DFT-r2SCAN gives orthorhombic CuYBaSi3 (space group Fmmm) a theoretical band gap Eg of 0.00 eV.
DFT-r2SCAN gives cubic InDy3C (space group Pm-3m) an absorption cross section per unit volume of a small sphere in water from 400 to 700 nm of 11 μm²/μm³ and an absorption cross section per unit volume of a small sphere in water from 700 to 1350 nm of 4.6 μm²/μm³.
DFT-r2SCAN gives orthorhombic PtHo2 (space group Pnma) a reflectivity (450 nm) of 45 %, a reflectivity (550 nm) of 53 %, a reflectivity (633 nm) of 51 % and a reflectivity (650 nm) of 50 %.
DFT-r2SCAN gives orthorhombic AuIr2Ca6 (space group Immm) a V/N of 27.1 A^3/atom.
r2SCAN+U predicts that hexagonal RhFe2Ba3O9 (space group P63mc) has a Vzz at the Rh nucleus of 0.80 ×10²¹ V/m² and a (Vxx − Vyy)/Vzz at the Rh site of 0.00.
r2SCAN+rVV10 predicts that TlCeAgS3 (space group Cmcm) has an E_above_hull of 0.0 meV/atom, a cohesion energy of 4.39 eV atom⁻¹, a density of 6.21 g/cm^3 and a formation energy with SOC of -1.178 eV atom⁻¹.
DFT-r2SCAN predicts that tetragonal Zn4RhNi5 (space group P4/mmm) has an unscreened intraband plasma energy of 5.47 eV, a smallest eigenvalue of the unscreened plasma frequency tensor of 5.41 eV, a lowest plasmon energy of 12.39 eV, a −Re(ε)/Im(ε) at a wavelength of 633 nm of 0.62, a solar absorptance of an opaque sample of 33 % and a T_lum (film thickness 10 nm) of 27 %.
DFT-r2SCAN predicts that TiCu4ZnGa2 (space group P4/mmm) has a real part of the dielectric constant at a wavelength of 633 nm of -3.1 and an imaginary part of the dielectric function at 633 nm of 25.
DFT-r2SCAN gives Cu3Ag (space group Pmma) an absorptive part of the interband relative permittivity at 3 eV of 6.0 and an absorptive part of the interband relative permittivity at 5 eV of 5.2.
r2SCAN+U+rVV10 gives Tl3V2Cl9 (space group Cm) a mean atoms-in-molecules (AIM) basin volume for Tl of 30.1 Å^3, a mean atoms-in-molecules (AIM) basin volume for V of 9.1 Å^3 and a mean atoms-in-molecules (AIM) basin volume for Cl of 27.2 Å^3.
DFT-r2SCAN gives CaMgAg2 (space group R-3m) a magnitude of the Mg quadrupole coupling constant of 8.43 MHz, a frequency of the uppermost Mg NQR line of 2.53 MHz, a Vzz at the Ag nucleus of 5.49 ×10²¹ V/m² and a (Vxx − Vyy)/Vzz at the Ag site of 0.00.
DFT-r2SCAN predicts that monoclinic UTl2Li2S4 (space group C2/m) has an effective DOS Nv (T = 300 K) of 8.7e+19 cm^-3, an E(VB) − E(VB−1) in the spin channel of the valence-band maximum of 0.44 eV and a magnitude of the VBM offset between spin channels of 1.29 eV.